DFT results

1. zinc monoxide (ZnO) (space group No. 186), sodium interstitial at the I_1 intrinsic stacking fault on the (0001) plane, in the q = +1 charge state: DFT-r2SCAN (remark: not checked against measurements) segregation energy (on the lowest site in the fault, negative if bound, from the side of the polar fault on which the guest's energy is lower) 0.676 eV, segregation energy (on the lowest site near the fault, negative if bound, from the side of the polar fault on which the guest's energy is lower) 0.003 eV
2. indium monoarsenide (InAs) (space group No. 216), N_As at the ISF on the (111) plane, in the q = 0 charge state: HSE06 on r²SCAN geometries (VASP) (remark: not checked against measurements) segregation energy (on the site nearest the fault plane, negative if bound) -0.007 eV, segregation energy (on the lowest site near the fault, negative if bound) -0.010 eV
3. copper (Cu) (space group No. 225), selenium on the copper sublattice at the γ_us configuration for (110) slip by 1/2[1-10]: RPBE on r²SCAN geometries (remark: not checked against measurements) segregation energy (on the site nearest the fault plane, negative if bound) -0.469 eV
4. SiC (space group P63mc), interstitial He at the quadruple Shockley stacking fault (4,4) on (0001), 4H polytype, Zhdanov numbers counted towards the Si face, charge 0: HSE06 on r²SCAN geometries (VASP) (remark: not checked against measurements) segregation energy (on the lowest site in or beside the fault, negative if bound) -0.004 eV